Computed values

1. monoclinic Ti<sub>4</sub>CO<sub>5</sub> (100) in No. 12, 18.3 Å film: LDA+U (remark: doubtful: it includes the strain energy of another functional's geometry) surface energy 0.92 J/m2
2. MgHf2O5 in Cmcm, (010) surface, 10.3 Å film: DFT (PBEsol) surface energy 1.80 J/m2
3. orthorhombic Mn-Co-Ga compound MnCo<sub>5</sub>Ga<sub>6</sub> in No. 71: DFT (PBEsol) bulk modulus 159 GPa
4. orthorhombic barium lanthanum oxide (BaLa<sub>2</sub>O<sub>4</sub>) in No. 63, v<sub>La</sub><sup>0</sup> defect, 28-atom cell, from the pure elements: PET-OMat-S (machine-learned potential) formation energy 11.10 eV
5. orthorhombic dicalcium cuprate (Ca<sub>2</sub>CuO<sub>3</sub>) in No. 71, Br<sub>O</sub> defect (next to 1 Cu), 1 in 15: DFT (r2SCAN) lattice constant a 3.292 Å, lattice constant b 3.858 Å, lattice constant c 12.41 Å, mean distance from the doped site to its nearest neighbour 2.350 Å, change in volume per atom 5.986 %
6. Nb6TaMo4Ti in Immm: MACE-MPA-0 (machine-learned potential) shear modulus (Hill average) 41.25 GPa, Young's modulus (Hill average) 116.2 GPa, highest zone-centre vibration of the computed cell 227.9 cm⁻¹, energy of mixing from Nb6Mo5Ti and Nb6Ta5Ti in the Immm structure 4.426 meV/atom, Poisson's ratio (Hill average) 0.409, longitudinal speed of sound in a polycrystal 5.316 km/s
7. In2Ga2P3As in Fmm2, neutral As interstitial, 32-atom cell: DFT (PBEsol) (remark: doubtful: the moment doesn't fit the electron count, so bands are partly filled on this k-mesh) calculated gap between filled and empty levels 0.000 eV
8. orthorhombic Ti<sub>2</sub>BN (100) in No. 63, 4.7 Å film: DFT (LDA) (remark: doubtful: it includes the strain energy of another functional's geometry) surface energy 3.43 J/m2
9. monoclinic Pb<sub>3</sub>GeSi<sub>14</sub>C<sub>2</sub> in No. 6: PET-MAD-S 1.6 (machine-learned potential) formation energy 0.37 eV/atom
10. Y6AgAuZn4 in I4/mmm: DFT (PBEsol) reflectance at 589 nm 56.56 %, refractive index at 589 nm 2.369, extinction coefficient at 589 nm 3.235, refractive index at 193 nm 1.498, extinction coefficient at 193 nm 2.088
11. hexagonal Mg-La-Ir-Au compound Mg<sub>3</sub>La<sub>3</sub>Ir<sub>2</sub>Au in No. 189: r2SCAN+SOC (remark: doubtful: it includes the strain energy of another functional's geometry) formation energy -0.67 eV/atom
12. FeGa in R-3m: SOGGA density of states within about 0.4 eV of the Fermi level 0.747 states/eV per atom, spin polarisation near the Fermi level -31.34 %, largest spin moment on one atom 2.076 μB
13. trigonal TiNbCSn in No. 164: hybrid DFT (HSE06) density of states within about 0.4 eV of the Fermi level 0.390 states/eV per atom
14. tetragonal Zr-Ag compound ZrAg<sub>2</sub> (100) in No. 139, 5.3 Å film: DFT (LDA) (remark: doubtful: it includes the strain energy of another functional's geometry) surface energy 1.97 J/m2
15. triclinic MnBaP<sub>2</sub>O<sub>7</sub> in No. 2: DD-PBE0 calculated widest gap near the Fermi level 6.830 eV, calculated gap between filled and empty levels 6.830 eV, largest spin moment on one atom 4.418 μB
16. SrCa2PbTe4 in P2/m, Bi substituting for Te (next to 3 Ca, 1 Pb and 2 Sr), 1 in 16: hybrid DFT (HSE06) net spin moment of the cell 1 μB
17. orthorhombic GaIn<sub>7</sub>P<sub>4</sub>As<sub>4</sub> in No. 25, Se<sub>As</sub> defect (next to 4 In), 1 in 8: AM05 (remark: doubtful: it includes the strain energy of another functional's geometry) substitution energy -0.29 eV
18. BaAu2GaAl in P4/nmm, (100) surface, 4.6 Å film: DFT (r2SCAN) mean distance to the nearest neighbour 2.710 Å, distance between the film's outermost nuclei 2.759 Å, shortest distance between two atoms 2.527 Å
19. Zn8S5Te3 in Cm, neutral Te-on-S antisite (site 2 of 5), 32-atom cell, from the pure elements: DFT (r2SCAN) formation energy 1.13 eV
20. orthorhombic iridium diboride (IrB<sub>2</sub>) in No. 59: WC density of states within about 0.2 eV of the Fermi level 0.271 states/eV per atom
21. orthorhombic cesium cerium cadmium selenide (CsCeCdSe<sub>3</sub>) in No. 63, I<sub>Se</sub> defect (4-fold site), 1 in 18: hybrid DFT (HSE06) (remark: doubtful) calculated widest gap near the Fermi level 2.861 eV; vs experiment: undoped CsCeCdSe3 (orthorhombic, Cmcm): band gap = 2.4 eV
22. TiNb2C2 in C2/c, (110) surface, 8.9 Å film: DFT (r2SCAN) surface energy 3.22 J/m2
23. monoclinic Ga<sub>4</sub>In<sub>2</sub>PAs<sub>5</sub> in No. 8, v<sub>Ga</sub><sup>0</sup> defect (site 3 of 4), 36-atom cell, from the pure elements: vdW-DF3-opt2 (remark: doubtful: it includes the strain energy of another functional's geometry) formation energy 3.09 eV
24. tetragonal silver cadmium aluminum sulfide (AgCd<sub>2</sub>AlS<sub>4</sub>) in No. 121: hybrid DFT (HSE06) calculated band gap 2.46 eV